LDA predicts that Bi2Sb4Te5Se [P3m1] (remark: doubtful: it includes the strain energy of another functional's geometry) has an energy of mixing from Bi6Te5Se and Sb6Te5Se in the P3m1 structure of 7.338 meV/atom. HSE06+D3(BJ) gives BiSb<sub>5</sub>Te<sub>5</sub>Se [P3m1] (remark: doubtful: it includes the strain energy of another functional's geometry) an energy of mixing from Bi6Te5Se and Sb6Te5Se in the P3m1 structure of 19.24 meV/atom.